{"formula": "C32H28Cl2CuN4", "sg": "P-1", "xc": "r2SCAN+rVV10", "E_f [eV per atom]": -0.05}
{"formula": "Mn2Ir5GaB2", "sg": "P4/mbm", "xc": "r²SCAN", "E_f [eV per atom]": -0.49}
{"formula": "V8C2N", "sg": "C2/m, monoclinic", "xc": "r²SCAN", "E_f [eV per atom]": -0.55}
{"formula": "barium calcium copper fluoride Ba2CaCu3F14", "sg": "C2/c, monoclinic", "xc": "r²SCAN", "E_f [eV per atom]": -2.92}
{"formula": "La2ZrTiIr2", "sg": "Ibam", "xc": "r²SCAN", "E_f [eV per atom]": -0.74}
{"formula": "sodium protactinium titanium telluride Na3PaTi2Te6", "sg": "C2/m, monoclinic", "xc": "r2SCAN+rVV10", "E_f [eV per atom]": -1.03}
{"formula": "Ti4AuC2P", "sg": "P-6m2, hexagonal", "xc": "r²SCAN", "E_f [eV per atom]": -0.92}
{"formula": "LaSiP", "sg": "Cmcm, orthorhombic", "xc": "r²SCAN", "E_f [eV per atom]": -1.12}
{"formula": "CsBiBr4", "sg": "P21/c", "xc": "r2SCAN+rVV10", "E_f [eV per atom]": -1.25}
{"formula": "BaSrGdNbO6", "sg": "P-1, triclinic", "xc": "r²SCAN", "E_f [eV per atom]": -3.33}
{"formula": "lanthanum gold arsenide La6AuAs5", "sg": "C2/m, monoclinic", "xc": "r2SCAN+rVV10", "E_f [eV per atom]": -1.63}
{"formula": "C18H48Si4Sn", "sg": "R3, rhombohedral", "xc": "r2SCAN+rVV10", "E_f [eV per atom]": -0.18}
{"formula": "potassium nickel plutonium sulfide KNiPuS3", "sg": "Cmcm, orthorhombic", "xc": "r²SCAN", "E_f [eV per atom]": -1.49}
{"formula": "SrAu4In2Al", "sg": "R-3m", "xc": "r²SCAN", "E_f [eV per atom]": -0.46}
{"formula": "Ca2Au3Zn5", "sg": "P-4m2", "xc": "r²SCAN", "E_f [eV per atom]": -0.41}
{"formula": "NaNi(NO3)2", "sg": "R-3, rhombohedral", "xc": "r2SCAN+U", "E_f [eV per atom]": -0.74}